Calculated properties

With HSE06, we obtain for C at the Si site with added H near the interface between SiO2 and 4H-SiC(11-20) (0.9 Å into the 4H-SiC from interface 1) (remark: one site in one model; a metastable level; its depth differs with its charge; this method missed its lab check) an ε(+1/0) − E_VBM, 4H-SiC of 2.12 eV and an ε(0/-1) − E_VBM, 4H-SiC of 1.39 eV.